Computed values

tetragonal LaNbO4 [P-4m2] by revPBE (remark: doubtful) → electron effective mass 0.69 m_0
orthorhombic BaCaTi2O6 [Amm2] by DFT-PBEsol (remark: doubtful) → electron effective mass 0.72 m_0
trigonal W2Mo2Se7Te [P3m1], (0001)-plane biaxial strain: -3% by GFN1-xTB (tight binding) → electron effective mass 0.64 m_0
rhombohedral Ga4InN5 [R-3m] by DFT-r2SCAN → electron effective mass 0.24 m_0
monoclinic Mg5Zn2O7 [C2/m], +1.5% axial strain in the [010] direction by DFT-r2SCAN → electron effective mass 0.34 m_0
monoclinic Ga3AlAs3Sb [Cm] by DFT (LDA) (remark: doubtful: the gap is so narrow that the bands may be inverted) → electron effective mass 0.03 m_0
Ga2PAs [Cm], -3% biaxial strain in the (100) plane, other dimensions held by GLLB-SC → electron effective mass 0.36 m_0
monoclinic Y6InGaN8 [C2/m] by DFT (LDA) (remark: doubtful) → electron effective mass 0.33 m_0